When W substituting for Al at the Σ5 (310)[001] symmetric tilt grain boundary in RuAl with the CsCl structure (Al-site substitution, d = 2.6 Å from the GB plane, GB area per solute 0.84 nm²) is calculated with DFT (r2SCAN) (remark: not checked against measurements), the segregation energy from a substitutional site in bulk RuAl (negative if bound) is 0.63 eV.